formula & space group & system & theory & remark & result & experiment \\
\hline
corundum Al2O3 & - & migration of the Zr interstitial, q = +2 & RPA+ on r2SCAN's orbitals & this method missed its lab check & migration barrier along [0 0 1] 2.92 eV & - \\
diamond-cubic C & - & migration of the Mn interstitial, q = +1 & RPA+ on HSE06's orbitals & - & migration energy Em for 3D transport 2.02 eV & - \\
anatase TiO2 & - & migration of the B interstitial, q = +3 & r2SCAN & this method missed its lab check & migration energy Em for 3D transport 1.16 eV & - \\
GaSb & - & H migration by the interstitial mechanism, zinc-blende, charge +1 & HSE06 & - & migration energy Em for 3D transport 0.54 eV & - \\
rhombohedral YOF & - & Y diffusion via vacancies, q = -3 & RPA+ on r2SCAN's orbitals & not checked against measurements & migration energy for a next-nearest-neighbour jump of 3.80 Å 3.49 eV & - \\
tetragonal ZrO2 & P4_2/nmc & O-vacancy-assisted migration of O-site F, q = +3 & HSE06 & The guest and the vacancy have formal charges of one sign, so they may repel, and be kept together only by the definition & barrier to migration along the (0 0 1) plane 0.57 eV; highest transition-state energy among solute hops 0.15 eV & - \\
hexagonal La2O3 & - & migration of the Zn interstitial, q = +2 & r2SCAN & The lowest form's or the saddle's largest moves, in the smaller cell and then in HSE06, add up to over 0.8 Å, so HSE06's value is less sure; this method missed its lab check & hopping barrier within the (0 0 1) plane 0.30 eV & - \\
rutile GeO2 & - & Ge-vacancy-assisted migration of Ge-site Al, q = -5 & RPA+ on HSE06's orbitals & The guest and the vacancy have formal charges of one sign, so they may repel, and be kept together only by the definition; this method missed its lab check & migration barrier along [1 -1 0] 2.69 eV & - \\
SrBa5O6 & C2/m & O diffusion via vacancies, ion charge: -2, path: the easiest & HSE06 on a learned potential's paths & - & activation energy for migration 0.87 eV & - \\
Ta & Im-3m & Nb migration by the vacancy mechanism, bcc, on Ta's site, paired with a vacancy of Ta & r2SCAN & - & migration barrier for 3D percolation 0.80 eV; highest transition-state energy among solute hops 0.63 eV; diffusivity activation energy EA 3.86 eV; E_form(vacancy) 3.05 eV; solute-vacancy binding energy (positive = attractive) -0.01 eV & Ta (phase not stated): activation energy of diffusion = 4.28 eV (for Nb, 1194 to 2757 K, tracer) \\
polar orthorhombic HfO2 & - & O-vacancy-assisted migration of O-site S, q = 0 & r2SCAN & At the highest saddle the closed shell isn't the lowest electronic state; this method missed its lab check & migration barrier along [1 0 0] 2.76 eV & - \\
3C-SiC & - & migration of the N interstitial, q = +1, unpaired electrons: 2 & RPA+ on HSE06's orbitals & If the spin changes on the way, to 0 unpaired electrons, the barrier in r2SCAN could be as low as 1.42 eV; If the spin changes on the way, to 0 unpaired electrons, the barrier in HSE06 could be as low as 1.19 eV; this method missed its lab check & migration energy Em for 3D transport 2.71 eV & - \\
In2AlSb3 & I-4m2 & Sb migration by the interstitial mechanism, path: the easiest & HSE06 on a learned potential's paths & - & activation energy for migration 0.33 eV & - \\
GaAs & F-43m & N migration by the vacancy mechanism, zinc-blende, on As's site, paired with a vacancy of As, charge +1 & r2SCAN & - & migration barrier for 3D percolation 2.67 eV; highest transition-state energy among solute hops 2.67 eV & - \\
Si2N2O & - & B migration by the interstitial mechanism, orthorhombic, charge +3 & r2SCAN & this method missed its lab check & migration barrier along [0 0 1] 1.48 eV & - \\
bulk 2H-WS2 & - & migration of the Cl interstitial, q = +1 & RPA+ on r2SCAN's orbitals & In this method r2SCAN's two structures are level within 0.03 eV, so they probably aren't its own minimum and saddle, and its own barrier may be higher; this method missed its lab check & hopping barrier within the (0 0 1) plane 0.00 eV & - \\
Y3Al5O12 & Ia-3d & B migration by the interstitial mechanism, garnet, charge +3 & r2SCAN & - & migration barrier for 3D percolation 1.27 eV & - \\
SnO2 & P42/mnm & Ge migration by the vacancy mechanism, rutile, on Sn's site, paired with a vacancy of Sn, charge -4 & HSE06 & r2SCAN's barrier changed by -0.31 eV from the smaller supercell to the larger, so it may not be converged in the cell's size & migration barrier for 3D percolation 2.46 eV; highest transition-state energy among solute hops 2.46 eV & - \\
MgO & - & O-vacancy-assisted migration of O-site Cl, q = +1 & HSE06 & At the highest saddle the closed shell isn't the lowest electronic state & migration barrier for 3D percolation 4.83 eV; highest transition-state energy among solute hops 4.74 eV & - \\
ordered zinc blende GaInAs2 & - & migration of the Pt interstitial, q = 0 & RPA+ on HSE06's orbitals & The program warned of gap_may_close & migration energy Em for 3D transport 0.66 eV & - \\
GaP & - & migration of the S interstitial, q = 0 & RPA+ on r2SCAN's orbitals & - & migration energy Em for 3D transport 0.95 eV & - \\
fluorite-type CaF2 & - & F-vacancy-assisted migration of F-site O, q = 0 & RPA+ on HSE06's orbitals & this method missed its lab check & migration energy Em for 3D transport 1.02 eV & - \\
rock salt BaO & - & O diffusion via vacancies, q = +2 & HSE06 & not checked against measurements & Em (shortest jump, 3.92 Å) 0.89 eV & - \\
zircon-type HfSiO4 & - & migration of the Fe interstitial, q = 0, unpaired electrons: 2 & HSE06 & this method missed its lab check & migration barrier along [0 0 1] 0.42 eV & - \\